[HSE06] Cd₂PtO₄ [#55]: mass density = 9.427 g/cm^3, average nearest-neighbor distance = 2.096 Å, lattice parameter along the a axis = 5.533 Å, b = 9.828 Å, unit-cell parameter c = 3.135 Å, mean distance d_avg of the 7 nearest atoms from the Cd site = 2.419 Å
[r2SCAN] LaZnGa [#194]: mass density = 6.463 g/cm^3, average nearest-neighbor distance = 2.822 Å, lattice parameter along the a axis = 4.489 Å, unit-cell parameter c = 8.069 Å, mean distance d_avg of the 12 nearest atoms from the La site = 3.284 Å
[r2SCAN] Rb₄TeSe [#123]: mass density = 3.184 g/cm^3, average nearest-neighbor distance = 3.556 Å, lattice parameter along the a axis = 5.859 Å, unit-cell parameter c = 8.332 Å, mean distance d_avg of the 8 nearest atoms from the Te site = 3.655 Å
[r2SCAN] Na2AlGaS3Te [P1]: mass density = 3.042 g/cm^3, average nearest-neighbor distance = 2.428 Å, lattice parameter along the a axis = 6.376 Å, b = 6.434 Å, unit-cell parameter c = 6.624 Å, average bond length from Al to its 3 closest atoms = 2.255 Å
[r2SCAN] YNi₃Ag₂ [#191]: mass density = 8.412 g/cm^3, average nearest-neighbor distance = 2.620 Å, lattice parameter along the a axis = 5.086 Å, unit-cell parameter c = 4.237 Å, mean distance d_avg of the 6 nearest atoms from the Ag site = 2.577 Å
[r2SCAN] Sc2Pd3In2 [R-3m]: mass density = 7.902 g/cm^3, average nearest-neighbor distance = 2.723 Å, lattice parameter along the a axis = 4.662 Å, unit-cell parameter c = 21.39 Å, average distance from the Pd site to its first coordination shell = 2.936 Å
[r2SCAN] Sn₅C₄Si₃ [#156]: mass density = 5.609 g/cm^3, average nearest-neighbor distance = 2.191 Å, lattice parameter along the a axis = 3.262 Å, unit-cell parameter c = 23.32 Å, mean distance d_avg of the 4 nearest atoms from the C site = 1.989 Å
[r2SCAN] Ta4Mo [R-3m]: mass density = 15.57 g/cm^3, average nearest-neighbor distance = 2.777 Å, lattice parameter along the a axis = 4.618 Å, unit-cell parameter c = 14.20 Å, mean distance d_avg of the 8 nearest atoms from the Mo site = 2.799 Å
[r2SCAN+D3(BJ)] Sn3TeS3Se2 [Cm]: mass density = 5.281 g/cm^3, average nearest-neighbor distance = 2.654 Å, lattice parameter along the a axis = 14.02 Å, b = 3.800 Å, unit-cell parameter c = 9.042 Å, interaxial angle β in the conventional cell = 105.6 degrees
[r2SCAN] Mo₃Cu [#10]: mass density = 9.857 g/cm^3, average nearest-neighbor distance = 2.615 Å, lattice parameter along the a axis = 2.615 Å, b = 4.416 Å, unit-cell parameter c = 5.197 Å, interaxial angle β in the conventional cell = 99.58 degrees
[PBEsol] Cd₂ZnS₂Te [#156]: mass density = 5.174 g/cm^3, average nearest-neighbor distance = 2.512 Å, lattice parameter along the a axis = 4.146 Å, unit-cell parameter c = 10.39 Å, mean distance d_avg of the 4 nearest atoms from the Zn site = 2.506 Å
[r2SCAN] ScTa₅ [#65]: mass density = 14.05 g/cm^3, average nearest-neighbor distance = 2.847 Å, lattice parameter along the a axis = 4.754 Å, b = 9.880 Å, unit-cell parameter c = 4.780 Å, average distance from the Ta site to its first coordination shell = 3.030 Å
[r2SCAN] strontium metaniobate [#162]: mass density = 4.727 g/cm^3, average nearest-neighbor distance = 2.051 Å, lattice parameter along the a axis = 5.317 Å, unit-cell parameter c = 5.301 Å, average bond length from Nb to its 6 closest atoms = 1.988 Å [measured: SrNb2O6 (monoclinic, P21/c): density = 5.11 g/cm³ (298 K)]
[r2SCAN] VZr₂ [#191]: mass density = 6.523 g/cm^3, average nearest-neighbor distance = 2.839 Å, lattice parameter along the a axis = 4.836 Å, unit-cell parameter c = 2.933 Å, mean distance d_avg of the 14 nearest atoms from the V site = 3.122 Å
[HSE06] Na₂Mg₂Si₂O₇ [#162]: mass density = 3.135 g/cm^3, average nearest-neighbor distance = 1.855 Å, lattice parameter along the a axis = 5.001 Å, unit-cell parameter c = 6.426 Å, mean distance d_avg of the 20 nearest atoms from the Na site = 2.974 Å
[rVV10] titanium triselenide [#63]: mass density = 5.220 g/cm^3, average nearest-neighbor distance = 2.511 Å, lattice parameter along the a axis = 5.401 Å, b = 18.70 Å, unit-cell parameter c = 3.588 Å, average distance from the Se site to its first coordination shell = 2.634 Å